At the r2SCAN level, γ′-TaCo3 (+0.75% shear strain between [001] and [110]) shows an average nearest-neighbor distance of 2.541 Å, a minimum first-shell distance around Ta of 2.541 Å and a maximum first-shell bond length around tantalum of 2.554 Å. At the r2SCAN level, Pt2In3 in P-3m1, No. 164 (-3% uniaxial strain along [11-20], other dimensions held) shows an average nearest-neighbor distance of 2.718 Å, a minimum first-shell distance around Pt of 2.712 Å and a maximum first-shell bond length around platinum of 3.240 Å.